Computed values

Compound	Space group	System	Method	Cell volume per atom [A^3/atom]
SnGe	P-6m2	-0.75% uniaxial strain along [0001]	PET-OMat-S (machine-learned potential)	29.9